First-principles data

Compound; Space group; Functional; Remark; Energy of mixing ΔE_mix (reference states: Zr3Co2Si3 and Ti3Co2Si3, both in space group Cmcm) [meV/atom]
Co4Ti5ZrSi6; No. 38; r2SCAN+rVV10; doubtful: it includes the strain energy of another functional's geometry; 7.161